With DFT (r2SCAN), we obtain for a self-trapped hole in Zn3GaAlSe6 [R3] an energy gain of the trapped state over the delocalized state of 0.05 eV, a trap level above the valence band edge of 0.51 eV and a lattice deformation energy of 0.46 eV.